o-hafnium oxide (space group Pca21), pair made of a C atom occupying an O lattice site and a Sc atom occupying a Hf lattice site, charge 0, spin 1/2, on the O site with 3 Hf at a mean 2.10 Å, about C1 symmetry, nucleus: Hf with 6 O at 2.08 to 2.31 Å and 1 C at 2.35 Å, 2.35 Å from the atom with the most spin
functional: PBEsol on HSE06 geometries
remark: this charge is never the stable one; the electron may be partly the host's own; the isotropic part lacks core polarization
isotropic hyperfine coupling constant of ¹⁷⁷Hf: 107 MHz
dipolar ¹⁷⁷Hf hyperfine coupling constant T (A∥ = a_iso + 2T): 8.39 MHz